orthorhombic SnTlLi$_{7}$ (space group No. 74); r²SCAN; formation enthalpy -0.30 eV atom⁻¹
hexagonal TaTiP (space group No. 189); r²SCAN; formation enthalpy -0.90 eV atom⁻¹